Computed values

| Formula | Case | Functional | Height gained by the copper atom after 14.92 fs [angstrom] | Height gained by the copper atom after 30.73 fs [angstrom] | Height gained by the copper atom after 45.58 fs [angstrom] | Height gained by the copper atom after 66.41 fs [angstrom] | Height gained by the copper atom after 87.26 fs [angstrom] | Height gained by the copper atom after 118.49 fs [angstrom] |
|---|---|---|---|---|---|---|---|---|
| pristine copper (110) surface | recoil ejection of Cu from the surface, single trajectory, 4.723 eV recoil of the topmost Cu atom along the outward surface normal, 7 Cu–Cu bonds to the substrate, cell area 0.72 nm², T = 0 K | r2SCAN molecular dynamics | 0.55 | 1.09 | 1.53 | 2.06 | 2.51 | 3.03 |